DFT results

Task: estimate the LAK on r2SCAN geometries result for the 24 Zn atoms in a-InGaZnO4 at a low density of 5.53 g/cm³ (defect-free, quenched sample 6) (remark: such values missed their lab check; a learned potential made the glass).
Answer: average magnitude of the ⁶⁷Zn quadrupole coupling constant C_Q over all Zn atoms 23.1 MHz, average absolute nuclear quadrupole coupling constant (C_Q) of ⁶⁷Zn for the 20 sites with 4-fold oxygen coordination 24.1 MHz and average absolute nuclear quadrupole coupling constant (C_Q) of ⁶⁷Zn for the 4 sites with 5-fold oxygen coordination 17.6 MHz